First-principles data

DFT-HSE06 gives MgMnInO₄ (No. 91) a sizes of the largest moments within atomic spheres (Mn) of 3.38 μB.

DFT-HSE06 predicts that BaPd₂F₁₁ (No. 140) has a sizes of the largest moments within atomic spheres (Pd) of 0.21 μB and a sizes of the largest moments within atomic spheres (F) of 0.10 μB.